{"compound": "Sn3Mg3Se5Te", "space_group": "P3m1", "method": "HSE", "electron effective mass [m_0]": 0.60}
{"compound": "HfPb2GeO8", "space_group": "Cmm2", "method": "GGA-PBEsol", "remark": "doubtful: the gap is so narrow that the bands may be inverted", "electron effective mass [m_0]": 0.17}
{"compound": "BaLi2SiTe3Se", "space_group": "Cm", "method": "vdW-DF2", "electron effective mass [m_0]": 0.40}
{"compound": "B5N4P", "space_group": "I-4", "method": "r²SCAN", "remark": "doubtful", "electron effective mass [m_0]": 0.36}
{"compound": "TlInSeCl6", "space_group": "I-4", "method": "AM05", "electron effective mass [m_0]": 0.56}
{"compound": "cubic perovskite CsHgF3", "space_group": "Pm-3m", "method": "GGA-PBEsol", "electron effective mass [m_0]": 0.32}
{"compound": "K2MgSnS4", "space_group": "I-42m", "method": "GGA-PBEsol", "electron effective mass [m_0]": 0.37}
{"compound": "CsRb2LiF4", "space_group": "Imm2", "method": "r2SCAN+D3(BJ)", "electron effective mass [m_0]": 0.51}
{"compound": "BaB2SiSe6", "space_group": "P1", "method": "r²SCAN", "electron effective mass [m_0]": 0.52}
{"compound": "SrScS2Cl", "space_group": "C2/m", "method": "r²SCAN", "electron effective mass [m_0]": 0.74}
{"compound": "MgLu2GeO6", "space_group": "R-3", "method": "GGA-PBEsol", "electron effective mass [m_0]": 0.37}
{"compound": "CuZnHgBS4", "space_group": "I-4", "method": "LDA", "electron effective mass [m_0]": 0.17}
{"compound": "CdMg2S2Se", "space_group": "R3m", "method": "r²SCAN", "electron effective mass [m_0]": 0.21}
{"compound": "CsNa2SbO4", "space_group": "I-42m", "method": "r2SCAN+D3(BJ)", "electron effective mass [m_0]": 0.46}
{"compound": "ordered Mg0.4Zn0.6Se0.6Te0.4", "space_group": "R3m", "method": "vdW-DF3-opt2", "electron effective mass [m_0]": 0.11}
{"compound": "Sc2SnSeS3", "space_group": "Cm", "method": "r²SCAN", "electron effective mass [m_0]": 0.45}
{"compound": "LiScAuGa", "space_group": "F-43m", "method": "TASK", "electron effective mass [m_0]": 0.85}
{"compound": "BaGa2H6", "space_group": "R3m", "method": "GAM", "remark": "doubtful", "electron effective mass [m_0]": 1.32}
{"compound": "LiAlC2O6", "space_group": "R-3", "method": "GGA-PBEsol", "electron effective mass [m_0]": 1.09}
{"compound": "B7N2P4As", "space_group": "R3m", "method": "OFR2", "electron effective mass [m_0]": 0.31}
{"compound": "MgCu2SiS2Te2", "space_group": "C2", "method": "EV93", "electron effective mass [m_0]": 0.24}
{"compound": "NaKS", "space_group": "P4/nmm", "method": "mBEEF", "electron effective mass [m_0]": 0.35}
{"compound": "CuNb2O6", "space_group": "P-1", "method": "vdW-DF-cx+U", "remark": "not the ground state; doubtful", "electron effective mass [m_0]": 2.60}
{"compound": "KSbSe2", "space_group": "R-3m", "method": "r²SCAN", "electron effective mass [m_0]": 0.20}
{"compound": "SrYAgSe3", "space_group": "Cmcm", "method": "r2SCAN+rVV10", "electron effective mass [m_0]": 0.70}
{"compound": "LaSb2O4Br", "space_group": "P4/mmm", "method": "vdW-DF-cx", "electron effective mass [m_0]": 0.23}
{"compound": "Mg3BeSe4", "space_group": "P-43m", "method": "r²SCAN", "electron effective mass [m_0]": 0.22}
{"compound": "InGaAlN3", "space_group": "Cmc21", "method": "GGA-PBEsol", "electron effective mass [m_0]": 0.17}
{"compound": "Cs4Cd2SnSi", "space_group": "Amm2", "method": "LDA", "remark": "doubtful: the gap is so narrow that the bands may be inverted", "electron effective mass [m_0]": 0.35}
{"compound": "In3AlGaSb5", "space_group": "Cm", "method": "r2SCAN+D3(BJ)-ATM", "electron effective mass [m_0]": 0.03}
{"compound": "ordered In0.25Al0.75As0.75Sb0.25", "space_group": "P3m1", "method": "BEEF-vdW", "remark": "doubtful: the gap is so narrow that the bands may be inverted", "electron effective mass [m_0]": 0.05}
{"compound": "Cs4Ag2CuAuTe4", "space_group": "Imm2", "method": "HSE", "electron effective mass [m_0]": 0.09}